- CH2C(CH2)CO(a) → CH2CCH2(a) + CO(a) on the ruthenium (0001) surface: rev-vdW-DF2 (remark: this method missed its lab check) activation barrier relative to the adsorbed reactant 0.43 eV
- reaction Ti(N(CH3)2)2(NH2)* → Ti(N(CH3)2)(NH2)* + N(CH3)2* on N/Ti-terminated TiN(100): optB88-vdW//rev-vdW-DF2 (remark: the same calculation in rev-vdW-DF2 missed its lab check) activation barrier relative to the adsorbed reactant 1.42 eV
- the reaction HCN* → CH* + N* on Si-terminated C49-TiSi2(021) (axes a < c < b): RPBE//rev-vdW-DF2 activation barrier relative to the adsorbed reactant 0.72 eV, transition-state energy referenced to the vapour-phase reactant -0.40 eV
- reaction Mo(CH3C(O)CC(CH3)O)(acac)2* → Mo(acac)2* + CH3C(O)CC(CH3)O* on Mo(110), acac: acetylacetonate: rev-vdW-DF2 (remark: this method missed its lab check) activation barrier relative to the adsorbed reactant 0.66 eV
- the reaction SiHCl3* → SiHCl2* + Cl* on Si-terminated Mo3Si(110): optB88-vdW//rev-vdW-DF2 (remark: the same calculation in rev-vdW-DF2 missed its lab check; DFT didn't follow the whole path) activation barrier relative to the adsorbed reactant 0.02 eV, transition-state energy referenced to the vapour-phase reactant -0.54 eV
- RhCl(CO)(a) → RhCl(a) + CO(a) on the rhodium (211) surface: optB88-vdW//rev-vdW-DF2 (remark: the same calculation in rev-vdW-DF2 missed its lab check) activation barrier relative to the adsorbed reactant 0.22 eV
- decomposition of surface-bound NHN to surface-bound N2 and hydrogen adatom on Ni(111): r2SCAN+rVV10//rev-vdW-DF2 (remark: the same calculation in rev-vdW-DF2 missed its lab check) activation barrier relative to the adsorbed reactant 0.62 eV
- surface dissociation step CH2CCH2* + * → CH2CCH* + H* on Al/Ir-terminated IrAl(110): r2SCAN+rVV10//rev-vdW-DF2 (remark: the same calculation in rev-vdW-DF2 missed its lab check) activation barrier relative to the adsorbed reactant 0.44 eV, transition-state energy referenced to the vapour-phase reactant -1.57 eV
- the reaction CH3C(N)NC(CH2)CH2O* → CH3C(N)NC(CH2)CHO* + H* on Cu(111): RPBE//rev-vdW-DF2 activation barrier relative to the adsorbed reactant 0.95 eV
- the reaction CHCHC* → CHC* + CH* on Si-terminated tetragonal MoSi2(112): RPBE//rev-vdW-DF2 (remark: a much lower path may exist) activation barrier relative to the adsorbed reactant 2.62 eV
- reaction AlH3(N(CH3)3)* → AlH2(N(CH3)3)* + H* on Al/Ni-terminated NiAl(110) precovered with 1.2 acac per nm², 1.64 nm² cell, acac: acetylacetonate: RPBE//rev-vdW-DF2 activation barrier relative to the adsorbed reactant 0.19 eV, transition-state energy referenced to the vapour-phase reactant -0.72 eV
- H transfer to the surface, SiH2OC(CH3)(CHC(CH3)(O))* → SiHOC(CH3)(CHC(CH3)(O))* + H*, on Ni/Si-terminated NiSi(111): rev-vdW-DF2 (remark: this method missed its lab check; the barrier may be too low, as DFT didn't follow the whole path) activation barrier relative to the adsorbed reactant 0.48 eV
- reaction Ti(N(CH3)2)(Cp)* → Ti(N(CH3)2)* + (Cp)* on Al-terminated Al3Ti(110): optB88-vdW//rev-vdW-DF2 (remark: the same calculation in rev-vdW-DF2 missed its lab check; the program warned about an electronic state) activation barrier relative to the adsorbed reactant 2.22 eV
- Ta(C2H5)F4_ads → Ta(C2H4)F4_ads + H_ads on aluminum-terminated Al3Ta(110): rev-vdW-DF2 (remark: this method missed its lab check; the barrier may be too low, as DFT didn't follow the whole path) activation barrier relative to the adsorbed reactant 0.76 eV
- cyclo[CH2CH2CH2CH2CH2CH](ads) → cyclo[CH2CH2CH2CH2CHCH](ads) + H(ads) on the mixed Ru/Si-terminated (110) surface of CsCl-structured RuSi: RPBE//rev-vdW-DF2 activation barrier relative to the adsorbed reactant 0.94 eV
- decomposition of surface-bound CH2CH2I to surface-bound C2H4 and iodine adatom on Ir(111): rev-vdW-DF2 (remark: this method missed its lab check) activation barrier relative to the adsorbed reactant 0.04 eV
- dissociation of adsorbed Al(C2H5)Br into adsorbed Al(C2H5) and an adsorbed Br atom on Al-terminated γ-TiAl(110): RPBE//rev-vdW-DF2 activation barrier relative to the adsorbed reactant 0.09 eV
- the reaction SiI3OC(CH3)(CHC(CH3)(O))* → acac* + SiI3* on Si-terminated NiSi2(111), acac: acetylacetonate: optB88-vdW//rev-vdW-DF2 (remark: the same calculation in rev-vdW-DF2 missed its lab check; a lower, chelated state may have been missed; only an estimate, as no saddle converged) activation barrier relative to the adsorbed reactant 0.71 eV
- reaction Al(CH3)(Cp)* → Al(Cp)* + CH3* on Al-terminated RuAl(100): rev-vdW-DF2 (remark: this method missed its lab check; the saddle has no imaginary mode on a rigid slab) activation barrier relative to the adsorbed reactant 0.56 eV
- surface reaction SiCl2CH3* → SiClCH3* + Cl* on the Si-terminated PtSi(011) surface (axes b < a < c): RPBE//rev-vdW-DF2 activation barrier relative to the adsorbed reactant 0.73 eV
- surface dissociation step CNH* + * → CN* + H* on Co/Si-terminated CoSi(100): optB88-vdW//rev-vdW-DF2 (remark: the same calculation in rev-vdW-DF2 missed its lab check) activation barrier relative to the adsorbed reactant 1.10 eV